[ωB97M-V//ωB97X-D3(BJ)] the gas-phase ligand exchange BBr3 + Si2H6 → BHBr2 + SiH3SiH2Br: transmission coefficient κ (Eckart tunneling, highest TS, 100 °C) = 1, transmission coefficient κ (Eckart tunneling, highest TS, 200 °C) = 1, transmission coefficient κ (Eckart tunneling, highest TS, 300 °C) = 1, transmission coefficient κ (Eckart tunneling, highest TS, 400 °C) = 1
[r2SCAN+rVV10] NH2/NH3-terminated AlN(0001) (3:1, one ligand on every top Al) after NH2-to-Cl exchange at 6.0 sites/nm², periodic surface cell, 1.00 nm² in area (remark: a rebuilt layer, which a real surface needn't reach; the polar slab has an unscreened field): initial-state mean Bader charge of the surface aluminum atoms that go on to bond 1 added Cl = 2.50 e, ⟨q_Bader⟩ after modification, surface Al coordinated by 1 added Cl = 2.49 e, initial mean bond distance to back-bonded N neighbors, intact bonds, for surface Al that takes up 1 added Cl = 1.899 angstrom, mean bond distance from surface Al carrying 1 added Cl to its back-bonded N neighbours, intact bonds, after modification = 1.880 angstrom
[HSE] cubic magnesium monoxide (MgO) (Fm-3m, No. 225), B_i diffusion, path: the lowest for long-range travel, charge -1 (remark: the supercell may bias an open shell's anisotropy; not checked against measurements): ΔP_min, lowest principal value of the transition-state elastic dipole tensor less the orientational average of the ground-state one (P > 0 for expansion) = -8.7 eV, intermediate principal value of the saddle-point elastic dipole tensor relative to the orientation-averaged ground state (positive = expansive) = 1.9 eV, maximum eigenvalue of the elastic dipole difference P_saddle − ⟨Pgs⟩, with ⟨ ⟩ the average over orientations (positive = expansive) = 14.5 eV
[r²SCAN] non-crystalline InGaZnO4, O atom (bonded to 1 Ga and 2 Zn; 2.84 Å from the defect) at an O vacancy (charge 0; the missing O was bonded to 2 In, 1 Ga and 1 Zn; nearest metals In at 1.8 Å, Zn at 1.9 Å, Ga at 2.2 Å, In at 2.7 Å and Zn at 3.2 Å) (remark: such values missed their lab check; a learned potential made the glass): oxygen-17 quadrupolar coupling C_Q = 5.62 MHz, electric-field-gradient (EFG) asymmetry η = 0.23
[RPBE//rev-vdW-DF2] the reaction Me-amd* → CH3CNCH3* + CH3N* on Al-terminated θ-CuAl2(001), Me-amd: N,N'-dimethylacetamidinate (remark: not checked against measurements): ΔE of reaction with adsorbates at infinite separation = -0.42 eV
[ωB97M-V/SMD//B3LYP-D4 with no outer waters] aqueous conversion of [Sc(C3H2O4)(H2O)4]⁺ (octahedral, singlet, ligand bound by 2 carboxyl O) to [Sc(C3H2O4)(H2O)6]⁺ (square antiprismatic, singlet, ligand bound by 2 carboxyl O), balanced by liquid water; ligand, in any protonation state: malonate (remark: not checked against measurements): ΔG° at 25 °C = 23.5 kJ mol⁻¹
[ωB97M-V//PBE0-D3(BJ)] gas-phase reaction CoI(CO)4 → Co(CO)4 + I (remark: unsure, as CCSD(T) disagrees): BDE at 298 K = 139.1 kJ mol⁻¹, ΔrG (298 K, 1 bar) = 96 kJ mol⁻¹, ΔrG (500 K, 1 bar) = 67 kJ mol⁻¹, ΔrG (700 K, 1 bar) = 37 kJ mol⁻¹
[r²SCAN] amorphous In-Ga-Zn-O (In:Ga:Zn = 1:1:2), Zn atom (bonded to 5 O at 1.97 to 2.29 Å), quenched, defect-free, sample ID 6 (remark: such values missed their lab check; a learned potential made the glass): ⁶⁷Zn quadrupolar coupling constant C_Q = 30.9 MHz, electric-field-gradient (EFG) asymmetry η = 0.63